Computed values

formula & system & method & remark & calculated mean energy of the third-lowest impurity band in the gap (above the valence band edge) [eV] & calculated bottom of the third-lowest impurity band in the gap (above the valence band edge) [eV] & calculated top of the third-lowest impurity band in the gap (above the valence band edge) [eV] & filling of the third-lowest impurity band in the gap [%] & share on Se of the third-lowest impurity band in the gap [%] & share on Se's neighbors of the third-lowest impurity band in the gap [%] \\
\hline
In2O3 (Ia-3) with Se on 2.08% of the O sites (9.5×10²⁰ cm⁻³) & periodic array of neutral dopants, at the undoped r2SCAN lattice, no spin-orbit coupling & TASK on r2SCAN geometries & not checked against measurements & 0.78 & 0.76 & 0.800 & 100 & 30 & 7 \\